Computed values

We ran r2SCAN on a (10-2)-oriented Al₃As₅CdPb surface (No. 1) and found that its surface formation energy is 0.7 J m-2.
When a (001)-oriented Mo₄N₃ surface (No. 44) is calculated with r²SCAN+rVV10, the surface formation energy is 2.9 J m-2.
We ran r²SCAN+rVV10 on a (211)-oriented AcO surface (No. 216) (remark: may be polar) and found that its surface formation energy is 0.5 J m-2.
We ran r2SCAN on the (01-12) surface of Zr3FeAl5 (P-3m1) and found that its surface formation energy is 2.0 J m-2.
When a (01-12)-oriented AlBe₄CuO₆ surface (No. 166) is calculated with r²SCAN+U, the surface formation energy is 1.4 J m-2.
When a (111)-oriented Al₁₂O₂₄SnSr₈ surface (No. 221) is calculated with r2SCAN (remark: may be polar), the surface formation energy is 1.2 J m-2.
We ran r2SCAN on a (11-21)-oriented GeLa₃Li₃Ni₂ surface (No. 189) (no spin) and found that its surface formation energy is 0.9 J m-2.
When the (01-12) surface of Pt3In2P2 (R-3m) is calculated with r²SCAN+rVV10, the surface formation energy is 1.2 J m-2.